Crystal, Case, Theory, Remark, Initial-state O 1s binding energy relative to the average for oxygen in the defect-free film [eV], "ΔEB(O 1s, initial state) with respect to the same site in the defect-free cell [eV]"
amorphous Ga-Zn oxide (Ga:Zn = 2:1), "O atom (bonded to 2 Ga and 2 Zn; to 1 Ga and 2 Zn without the defect; 2.59 Å from the defect) at interstitial H (charge -1; as a hydroxyl; nearest metals Ga at 2.4 Å, Ga at 2.4 Å, Ga at 2.7 Å, Zn at 2.8 Å and Ga at 3.1 Å)", DFT-r2SCAN, "not checked against measurements; a learned potential made the glass; metals trap two of the electrons; includes a lasting rearrangement of the glass; without the cell's charged background, about 0.2 eV higher per unit of positive charge; with the core hole its sign may differ", -0.41, 0.33
amorphous Ga2O3 (a-Ga2O3), "O atom (bonded to 3 Ga; 3.17 Å from the defect) at an O vacancy (charge +2; the missing O was bonded to 4 Ga; nearest metals Ga at 2.0 Å, Ga at 2.1 Å, Ga at 2.5 Å, Ga at 2.7 Å and Ga at 3.1 Å)", DFT-r2SCAN, "not checked against measurements; a learned potential made the glass; without the cell's charged background, about 0.2 eV higher per unit of positive charge; with the core hole its sign may differ", -0.04, -0.48
non-crystalline In-Ga oxide of metal composition In:Ga = 2:1, "O atom (bonded to 4 In; 3.26 Å from the defect) at interstitial H (charge -1; as H on metal; nearest metals In at 1.7 Å, Ga at 2.6 Å, In at 2.8 Å, In at 3.0 Å and In at 3.4 Å)", DFT-r2SCAN, "not checked against measurements; a learned potential made the glass; usually not the lowest form at this charge; includes a lasting rearrangement of the glass; without the cell's charged background, about 0.2 eV higher per unit of positive charge; with the core hole its sign may differ", 0.36, 0.27
amorphous In-Zn oxide (In:Zn = 5:1), "O atom (bonded to 4 In; 2.45 Å from the defect) at an O vacancy (charge +2; the missing O was bonded to 3 In and 1 Zn; nearest metals In at 2.2 Å, In at 2.3 Å, Zn at 2.7 Å, In at 2.7 Å and In at 3.4 Å)", DFT-r2SCAN, "not checked against measurements; a learned potential made the glass; without the cell's charged background, about 0.2 eV higher per unit of positive charge; with the core hole its sign may differ", 0.02, 0.24
non-crystalline In-Ga oxide of metal composition In:Ga = 1:1, "O atom (bonded to 3 In and 1 Ga; 3.98 Å from the defect) at interstitial H (charge +1; as a hydroxyl; nearest metals Ga at 2.5 Å, In at 2.7 Å, In at 2.7 Å, Ga at 2.8 Å and In at 3.1 Å)", DFT-r2SCAN, "not checked against measurements; a learned potential made the glass; without the cell's charged background, about 0.2 eV higher per unit of positive charge; with the core hole its sign may differ", -0.03, -0.01
non-crystalline In-Zn oxide of metal composition In:Zn = 2:1, "O atom (bonded to 2 In and 1 Zn; 3.63 Å from the defect) at an O vacancy holding one H (charge -1; as H on metal; the missing O was bonded to 3 In; nearest metals In at 1.7 Å, In at 2.3 Å, In at 2.5 Å, In at 3.0 Å and In at 3.0 Å)", DFT-r2SCAN, "not checked against measurements; a learned potential made the glass; the structure isn't a minimum in HSE06; it may ionize in a larger cell; metals trap two of the electrons, and in HSE06 such forms are almost never as stable as charge +1; without the cell's charged background, about 0.2 eV higher per unit of positive charge; with the core hole its sign may differ", -0.04, 0.02
"amorphous multicomponent oxide with In, Ga and Zn cations in a mole ratio of 1:1:2", "O atom (bonded to 2 In and 2 Zn; 2.87 Å from the defect) at an O vacancy (charge +2; the missing O was bonded to 4 In; nearest metals In at 2.3 Å, In at 2.4 Å, In at 2.4 Å, Zn at 2.8 Å and In at 3.3 Å)", DFT-r2SCAN, "not checked against measurements; a learned potential made the glass; includes a lasting rearrangement of the glass; without the cell's charged background, about 0.2 eV higher per unit of positive charge; with the core hole its sign may differ", 0.30, -0.19
amorphous Ga-Zn oxide (Ga:Zn = 1:2), "O atom (bonded to 2 Ga and 2 Zn; 3.36 Å from the defect) at an O vacancy (charge 0; the missing O was bonded to 2 Ga and 1 Zn; nearest metals Zn at 1.5 Å, Ga at 1.9 Å, Ga at 2.4 Å, Zn at 3.2 Å and Zn at 3.4 Å)", DFT-r2SCAN, not checked against measurements; a learned potential made the glass; with the core hole its sign may differ, 0.83, 0.02
amorphous Ga-Zn oxide (Ga:Zn = 1:5), "O atom (bonded to 4 Zn; 2.66 Å from the defect) at an O vacancy (charge +2; the missing O was bonded to 4 Zn; nearest metals Zn at 2.1 Å, Zn at 2.4 Å, Zn at 2.6 Å, Zn at 3.0 Å and Ga at 3.2 Å)", DFT-r2SCAN, "not checked against measurements; a learned potential made the glass; includes a lasting rearrangement of the glass; without the cell's charged background, about 0.2 eV higher per unit of positive charge; with the core hole its sign may differ", 0.45, 0.57
non-crystalline In-Zn oxide of metal composition In:Zn = 1:1, "O atom (bonded to 1 In and 2 Zn; 2.92 Å from the defect) at an O vacancy holding one H (charge +1; as H on metal; the missing O was bonded to 1 In and 2 Zn; nearest metals Zn at 1.8 Å, In at 2.1 Å, Zn at 2.4 Å, Zn at 3.4 Å and Zn at 3.5 Å)", DFT-r2SCAN, "not checked against measurements; a learned potential made the glass; the structure isn't a minimum in HSE06; without the cell's charged background, about 0.2 eV higher per unit of positive charge; with the core hole its sign may differ", 0.10, 0.14
"amorphous multicomponent oxide with In, Ga and Zn cations in a mole ratio of 3:2:1", "O atom (bonded to 1 In, 1 Ga and 1 Zn; 2.54 Å from the defect) at an O vacancy holding one H (charge +1; as H on metal; the missing O was bonded to 2 In, 1 Ga and 1 Zn; nearest metals Ga at 1.9 Å, Zn at 2.1 Å, In at 2.3 Å, In at 2.7 Å and In at 3.2 Å)", DFT-r2SCAN, "not checked against measurements; a learned potential made the glass; without the cell's charged background, about 0.2 eV higher per unit of positive charge; with the core hole its sign may differ", 0.35, 0.05
non-crystalline Ga-Zn oxide of metal composition Ga:Zn = 5:1, "O atom (bonded to 3 Ga; 3.68 Å from the defect) at an O vacancy with one H 2.9 Å away (charge -1; as H on metal; the missing O was bonded to 3 Ga; the metals nearest to the vacant site are Ga at 1.6 Å, Ga at 1.6 Å, Ga at 2.1 Å, Ga at 3.4 Å and Ga at 3.4 Å)", DFT-r2SCAN, "not checked against measurements; a learned potential made the glass; metals trap two of the electrons; without the cell's charged background, about 0.2 eV higher per unit of positive charge; with the core hole its sign may differ", -0.01, 0.04